We ran r²SCAN+D3(BJ) on Ga substituting for Ta in 1T-TaS2 (P-3m1) (1 in 9) and found that its cell parameter a is 3.401 angstrom, its lattice constant c is 5.843 angstrom, its average distance from the dopant site to its 6 nearest neighbors is 2.442 angstrom and its change in cell volume per atom is 0.809 %. When the (010) CoPTe surface (No. 14) (11.5 Å thin film) is calculated with DFT-r2SCAN (remark: doubtful: it includes the strain energy of another functional's geometry), the surface formation energy is 1.09 J/m^2.